{"formula": "BiIn2SbTe6", "sg": "Pm", "xc": "rev-vdW-DF2", "remark": "doubtful: it includes the strain energy of another functional's geometry", "formation energy [eV per atom]": -0.20}